DFT results

When an O atom (bonded to 2 In and 2 Zn; 2.76 Å from the defect) at an O vacancy holding one H (charge +1; as H on metal; the missing O was bonded to 2 In, 1 Ga and 1 Zn; nearest metals In at 2.1 Å, Zn at 2.2 Å, Ga at 2.2 Å, In at 2.8 Å and Ga at 3.3 Å) in a-InGaZnO<sub>4</sub> obtained at a quenching rate of 3 K ps⁻¹ is calculated with LAK on r2SCAN geometries (remark: such values missed their lab check; a learned potential made the glass; includes a lasting rearrangement of the glass), the NQCC C_Q for ¹⁷O is 3.47 MHz.